{"formula": "ScOI", "case": "Br substituting for I (2-fold site) in a sheet, 25% Br", "xc": "HSE12", "remark": "doubtful", "electron affinity [eV]": 3.18}
{"formula": "LaCoNiP2(100) surface", "sg": "I-4m2", "case": "d_slab = 5.7 Å", "xc": "r²SCAN+rVV10", "remark": "doubtful: it includes the strain energy of another functional's geometry", "surface energy [J/m2]": 1.71}
{"formula": "ordered PbS0.75Te0.25", "sg": "Pm", "case": "Bi dopant on a Pb site (Bi_Pb) (site 1 of 4), site fraction 1/16", "xc": "DFT-r2SCAN", "remark": "doubtful: it includes the strain energy of another functional's geometry", "substitution energy [eV]": 1.24}
{"formula": "TaTiW2Mo2", "sg": "I4/mmm", "xc": "DFT (LDA)", "density of states within about 0.4 eV of the Fermi level [states/eV per atom]": 0.793}
{"formula": "ScSbSeTe2", "sg": "C2/m", "case": "sheet, 2 layers", "xc": "rVV10", "electron effective mass [m_e]": 0.49}
{"formula": "WMo2AlN4(11-20) surface", "sg": "P3m1", "case": "d_slab = 7.4 Å", "xc": "r²SCAN+SOC", "remark": "doubtful: it includes the strain energy of another functional's geometry", "surface energy [J/m2]": 1.38}
{"formula": "HfP2O6F2", "sg": "P-3m1", "xc": "SevenNet-l3i5+D3(BJ) (machine-learned potential)", "bulk modulus [GPa]": 37}
{"formula": "CuCoS2(11-20) surface", "sg": "R-3m", "case": "d_slab = 5.0 Å", "xc": "DFT-r2SCAN", "surface energy [J/m2]": 0.88}
{"formula": "ZnWO4", "sg": "P2/c", "case": "Re dopant on a Zn site (Re_Zn), site fraction 1/4", "xc": "DFT-r2SCAN", "net spin moment of the cell [μB]": 1.001, "largest spin moment on one atom [μB]": 1.561}
{"formula": "Sc2PtSn(010) surface", "sg": "P21/m", "case": "d_slab = 4.4 Å", "xc": "DFT-HSE06", "theoretical smallest direct gap [eV]": 0.213}
{"formula": "Zr3NbCu2", "sg": "P4/mmm", "case": "(101) surface, 9.3 Å film", "xc": "PET-MAD-S 1.6 (machine-learned potential)", "surface energy [J/m2]": 2.06}
{"formula": "α-NbO2", "sg": "I41/a", "case": "neutral O vacancy (site 3 of 4), 48-atom cell, O-rich", "xc": "SCAN+rVV10", "remark": "doubtful: it includes the strain energy of another functional's geometry", "formation energy [eV]": 6.51}
{"formula": "TiAg5", "sg": "P4/mmm", "xc": "SevenNet-0 (machine-learned potential)", "shear modulus (Hill average) [GPa]": 16.79, "Young's modulus (Hill average) [GPa]": 47.60, "elastic constant C11 [GPa]": 111.5, "elastic constant C12 [GPa]": 81.63, "elastic constant C13 [GPa]": 89.71, "elastic constant C33 [GPa]": 121.0}
{"formula": "ZrTiSi4", "sg": "P-1", "xc": "WC", "theoretical band gap [eV]": 0.00}
{"formula": "MgZn2S2Se", "sg": "P3m1", "xc": "DFT-r2SCAN", "lattice constant a [Å]": 3.931, "lattice constant c [Å]": 19.41}
{"formula": "Ba2Sr3Al5Sn", "sg": "P-6m2", "case": "Ga dopant on an Al site (Ga_Al) (3-fold site), site fraction 1/20", "xc": "DFT (LDA)", "remark": "doubtful", "density of states within about 0.4 eV of the Fermi level [states/eV per atom]": 0.416}